crystal  symmetry  theory  formation energy [eV/atom]
Fe$_{7}$O$_{18}$Ti$_{5}$  P1  r²SCAN+U  -2.43